## aqueous species VO₂F(OH)⁻, tetrahedral shape, 2S + 1 = 1
B3LYP-D4/C-PCM with 12 explicit outer waters results
mean length of the V–F bonds: 1.797 Å
d_avg(V=O): 1.629 Å
mean V–O(hydroxo) distance: 1.794 Å
number of solute–H···OH₂ hydrogen bonds to the outer waters: 1
number of hydrogen bonds accepted from outer-sphere water molecules: 5